According to optB88-vdW//r²SCAN+rVV10, an inhibitor layer of benzoic acid (bound by PhCOOH → C7H5O2* + ½ H2) on pristine TiN(100) (surface cell area 1.78 nm²) (remark: r2SCAN+rVV10 missed its lab check on layers' densities and losses; its electronic state is in doubt) has a saturation density of molecules, until sites are exhausted or further molecules bind over 1.8 eV more weakly than the first of 5.6 molecules per nm². At the r²SCAN+rVV10 level, an inhibitor layer of CF3C2H4SH (bound by CF3C2H4SH + OH* → C3H4SF3* + H2O) on amorphous HfO2 with 6.7 OH per nm² (1.19 nm² cell) (remark: this method missed its lab check on layers' densities and losses; one patch of a glass that a learned potential made) shows a saturation density of molecules, until sites are exhausted or further molecules bind over 0.5 eV more weakly than the first of 3.3 molecules per nm².